Computed values

SrTe (P6$_{3}$/mmc)
functional: r2SCAN meta-GGA
volume: 38.2 Å³ per atom

ordered TaSe$_{0.5}$S$_{2.5}$ (P2$_{1}$/m)
functional: vdW-DF3-opt2
volume: 19.2 Å³ per atom

NaN3 (I4/mcm)
functional: r2SCAN meta-GGA
volume: 12.4 Å³ per atom

Zn(NH$_{3}$)$_{2}$I$_{2}$ (Fmm2)
functional: HSE06+D3
volume: 15.4 Å³ per atom